At the r2SCAN meta-GGA level, a small electron polaron in Ba2TiO4 (barium orthotitanate) (P2_1/c, monoclinic) shows a trapping energy of 0.67 eV, an energy level below the conduction band minimum of 2.01 eV, a lattice distortion energy of 1.34 eV and a hopping barrier of 0.44 eV.
At the r2SCAN meta-GGA level, a hole trapped by its own lattice distortion in MgAgAs-type ScAuSn (remark: no self-trapped carrier was found) shows a trapping energy of 0.00 eV.
At the r2SCAN meta-GGA level, a small electron polaron in AgIn(SO4)2 (C2/m, monoclinic) shows a trapping energy of 0.48 eV, an energy level below the conduction band minimum of 2.14 eV, a lattice distortion energy of 1.66 eV and a hopping barrier of 0.48 eV.
At the r2SCAN+rVV10 level, a small electron polaron in epsilon-molybdenum trioxide shows a trapping energy of 0.07 eV, an energy level below the conduction band minimum of 0.72 eV and a lattice distortion energy of 0.65 eV.
According to r2SCAN meta-GGA, a hole trapped by its own lattice distortion in half-Heusler titanium cobalt antimonide (remark: no self-trapped carrier was found) has a trapping energy of 0.00 eV.
At the r2SCAN+rVV10 level, a self-trapped electron in Ba3SnP3 (P21/c) (remark: no self-trapped carrier was found) shows a trapping energy of 0.00 eV.
According to r2SCAN+rVV10, a small electron polaron in ordered Sn0.125Ge0.875Te (R3m, rhombohedral) (remark: no self-trapped carrier was found) has a trapping energy of 0.00 eV.
At the r2SCAN+rVV10 level, a self-trapped electron in CdInPSe (R3m) (remark: no self-trapped carrier was found) shows a trapping energy of 0.00 eV.